Calculated properties

Formula	Symmetry	System	Method	N(E) within ~0.2 eV of EF [states/eV per atom]	Spin polarisation in the vicinity of the Fermi level [%]	Maximum spin magnetic moment on a single atom [μB]
MnPtNi6	#123	at 20 GPa	rSCAN	1.003	-64.78	3.521